Simulation summary

* Co2Si [Pnma, no. 62], random distribution of cobalt vacancies, starting from ferromagnetic order, with defects on 9% of cobalt positions, or 6.2 out of 100 sites in the crystal: r2SCAN on PBEsol geometries (remark: any ferromagnetism of this host is weak, and may not be real; this functional tends to overestimate metals' moments) mean absolute value of the on-site magnetic moments mi 0.46 μB, largest local magnetic moment magnitude 1.20 μB
* AlNi3 [Pm-3m, no. 221], Ni randomly substituted for Al, starting from ferromagnetic order, with defects on 23% of aluminum positions, or 5.8 out of 100 sites in the crystal: PBEsol (remark: any ferromagnetism of this host is weak, and may not be real) mean absolute value of the on-site magnetic moments mi 0.27 μB, largest local magnetic moment magnitude 0.64 μB